Simulation summary

fluorite-type CoSi2 (space group Fm-3m) (-1% uniaxial strain along [001]) was studied in PET-OMat-S (machine-learned potential), where its strain-induced change in total energy equals 0.728 meV per atom and its uniaxial normal stress (compression negative) equals -1.901 GPa.

fluorite CdF2 (space group Fm-3m) (-0.8% biaxial strain in the (001) plane) was studied in AM05, where its strain-induced change in total energy equals 1.014 meV per atom and its average in-plane normal stress (+ tensile, − compressive) equals -1.387 GPa.

Within r2SCAN+D3(BJ), 1T-SnSSe (+1% biaxial strain in the (0001) plane) is found to have a strain-induced change in total energy of 1.946 meV per atom and an average in-plane normal stress (+ tensile, − compressive) of 1.405 GPa.

Na (space group Im-3m) (+6.75% shear strain between [110] and [001]) was studied in EAM (force field), where its strain-induced change in total energy equals 3.172 meV per atom and its τ_shear equals 0.386 GPa.

zincblende cadmium(II) telluride (+3% biaxial strain in the (001) plane, other dimensions held) was studied in SCAN, where its strain-induced change in total energy equals 15.20 meV per atom and its average in-plane normal stress (+ tensile, − compressive) equals 2.312 GPa.

fcc iridium (space group Fm3̄m) (+6.75% shear strain between [001] and [110]) was studied in GFN1-xTB (tight binding), where its strain-induced change in total energy equals 28.75 meV per atom and its τ_shear equals 8.012 GPa.

B2 SrCd (+2.25% shear strain between [001] and [110]) was studied in SevenNet-0 (machine-learned potential), where its strain-induced change in total energy equals 0.604 meV per atom and its τ_shear equals 0.253 GPa.

BeZnS2 (space group P3m1) (+2% uniaxial strain along [0001]) was studied in SevenNet-0 (machine-learned potential), where its strain-induced change in total energy equals 2.860 meV per atom and its uniaxial normal stress (compression negative) equals 2.641 GPa.

Within MACE-MPA-0+D3(BJ) (machine-learned potential), rocksalt calcium monosulfide (+2% uniaxial strain along [001], other dimensions held) is found to have a strain-induced change in total energy of 3.619 meV per atom and a uniaxial normal stress (compression negative) of 2.471 GPa.

Within AM05, Ag (space group Fm-3m) (+4.5% shear strain between [110] and [001]) (remark: doubtful) is found to have a strain-induced change in total energy of 3.493 meV per atom.

beta-cristobalite silicon(IV) oxide (space group I4̄2d) (-1.5% biaxial strain in the (110) plane) was studied in BKS (force field), where its strain-induced change in total energy equals 1.809 meV per atom and its average in-plane normal stress (+ tensile, − compressive) equals -1.017 GPa.

CdCl2-type cadmium dibromide (space group R3̄m) (+4.5% uniaxial strain along [11-20], other dimensions held) was studied in r2SCAN+D3(BJ), where its strain-induced change in total energy equals 7.695 meV per atom and its uniaxial normal stress (compression negative) equals 1.992 GPa.

Within DFT-r2SCAN, ceria (ceric oxide) (space group Fm3̄m) (-0.75% biaxial strain in the (001) plane) is found to have a strain-induced change in total energy of 2.301 meV per atom and an average in-plane normal stress (+ tensile, − compressive) of -3.122 GPa.

wurtzite zinc monoxide (space group P6₃mc) (+1% uniaxial strain along [0001]) was studied in PET-OMAD-S+D3(BJ) (machine-learned potential), where its strain-induced change in total energy equals 0.488 meV per atom and its uniaxial normal stress (compression negative) equals 1.370 GPa.

Al2BAs3 (space group P3m1) (+1.2% shear strain between [1-100] and [0001]) was studied in PET-MAD-S 1.6 (machine-learned potential), where its strain-induced change in total energy equals 0.290 meV per atom and its τ_shear equals 0.485 GPa.

Within DFT-r2SCAN, sphalerite zinc telluride (+3% biaxial strain in the (001) plane, other dimensions held) is found to have a strain-induced change in total energy of 16.18 meV per atom and an average in-plane normal stress (+ tensile, − compressive) of 2.889 GPa.